Calculated properties

compound; functional; remark; result
Ti_W in free-standing monolayer 2H-WS2; rev-vdW-DF2; "a lower bound, as the guest's own compounds aren't counted; not checked against measurements"; "formation energy E_f of the neutral defect in the W-rich limit, relative to hcp Ti -0.30 eV; formation energy E_f of the neutral defect in the S-rich limit, relative to hcp Ti -2.79 eV"
Ta-on-Mo substitutional defect in suspended monolayer 2H-MoS2 subjected to 2% equibiaxial tension; r²SCAN+rVV10; not checked against measurements; formation energy in the neutral charge state with bulk bcc Ta and bcc Mo as references -0.68 eV